{"formula": "cubic Si(001) surface", "sg": "Ia-3, no. 206", "case": "6.7 Å film, hydrogen-capped", "xc": "rev-vdW-DF2", "remark": "doubtful: it includes the strain energy of another functional's geometry", "E_surf with the bulk solid and H2 molecules as reference states [J/m^2]": 0.206}